Simulation summary

HSE06+D3(BJ) predicts that a neutral missing sulfur atom (VS) (site 3 of 7) in Hf₃TiS₇Se (No. 8) (supercell size: 36 atoms, reference: pure elements) (remark: doubtful: it includes the strain energy of another functional's geometry) has a defect formation energy of 3.40 eV.